| Crystal | Space group | measured | Theory | Lattice constant a [Å] | Lattice constant c [Å] |
|---|---|---|---|---|---|
| Fe3Sn intermetallic | P63/mmc | a = 5.46, c = 4.36 Å (D0_19, phase stable 760-900 C) | DFT-PBEsol | 5.351 | 4.255 |